DFT results

PBE predicts that GaAlAsBi (space group R3m) (+0.5% biaxial strain in the (11-20) plane) has a length of lattice vector c of 21.29 Å, a ρ of 5.515 g/cm³, an average nearest-neighbor distance of 2.573 Å, a shortest bond length from Al to its first coordination sphere of 2.491 Å, a longest center-to-vertex distance in the Al coordination polyhedron of 2.713 Å and a (11-20) out-of-plane strain of -0.341 %.